Crystal & Symmetry & Case & Method & Remark & Result \\
\hline
zinc-blende Si0.5Ge0.5 & F-43m & Mn_i, ordered alloy, lowest-energy configuration for each charge state & r²SCAN & not checked against measurements & triply degenerate eigenvalue of the elastic dipole tensor (q = +2, EF = Ev, > 0 for dilatation of the crystal) 6.5 eV \\
diamond cubic Si & Fd-3m & Ti on Si's site, in its lowest form at each charge & r²SCAN & - & diagonal component of the isotropic elastic dipole tensor, P11 = P22 = P33 (charge state 0, positive for lattice expansion) 5.6 eV \\
CaF2-type nickel disilicide & - & Ta_Ni & GGA-PBEsol & not checked against measurements & principal value of the isotropic elastic dipole tensor, P (positive = expansive) 13.6 eV \\
B2 ruthenium aluminide & - & Mn_Ru & r²SCAN & not checked against measurements & principal value of the isotropic elastic dipole tensor, P (positive = expansive) 2.0 eV \\